Zn₃MgO₄ (Pm, No. 6) (at 4 GPa) was studied in DFT-PBE, where its longest center-to-vertex distance in the O coordination polyhedron equals 2.002 Å and its volumetric strain equals -2.942 %. Within DFT-PBE, NaO (Immm) is found to have a longest center-to-vertex distance in the O coordination polyhedron of 1.542 Å. Hf2NbVO8 (Cmm2) (-1% uniaxial strain along [100]) was studied in DFT-PBEsol, where its longest center-to-vertex distance in the O coordination polyhedron equals 2.115 Å and its average Poisson strain equals 0.155 %. AuO₂ (Cmcm, No. 63) (-0.8% uniaxial strain along [100]) was studied in PBE+D3(BJ), where its longest center-to-vertex distance in the O coordination polyhedron equals 1.984 Å and its average Poisson strain equals 0.480 %. Within DFT-PBE, TaTiO₄ (Pmn2₁, No. 31) (-1% biaxial strain in the (100) plane) is found to have a longest center-to-vertex distance in the O coordination polyhedron of 2.090 Å and an ε_⊥ (normal to the (100) plane) of 0.888 %. Within DFT-PBEsol, Al₂ScLaO₆ (Imm2, No. 44) (at 3 GPa) is found to have a longest center-to-vertex distance in the O coordination polyhedron of 2.132 Å and a volumetric strain of -1.449 %. alpha-Bi₂O₃ (P2₁/c, No. 14) (-3% biaxial strain in the (010) plane) was studied in DFT-r2SCAN, where its longest center-to-vertex distance in the O coordination polyhedron equals 2.613 Å and its ε_⊥ (normal to the (010) plane) equals 3.678 %. MoHfO₅ (Pm, No. 6) (-1.5% uniaxial strain along [100]) was studied in DFT-PBE, where its longest center-to-vertex distance in the O coordination polyhedron equals 2.153 Å and its average Poisson strain equals 0.431 %. CuAgO₂ (C2/m, No. 12) was studied in DFT-PBE, where its longest center-to-vertex distance in the O coordination polyhedron equals 1.874 Å. SiO₂ (C2, No. 5) (-1% uniaxial strain along [010]) was studied in DFT-PBEsol, where its longest center-to-vertex distance in the O coordination polyhedron equals 1.642 Å and its average Poisson strain equals 0.310 %. Within DFT-PBEsol, PbMgO₂ (Amm2, No. 38) (-1% biaxial strain in the (010) plane) is found to have a longest center-to-vertex distance in the O coordination polyhedron of 2.184 Å and an ε_⊥ (normal to the (010) plane) of 0.219 %. TiZrBa₂O₆ (Pmm2, No. 25) (-1.6% uniaxial strain along [100]) was studied in DFT-PBEsol, where its longest center-to-vertex distance in the O coordination polyhedron equals 2.127 Å and its average Poisson strain equals 0.419 %.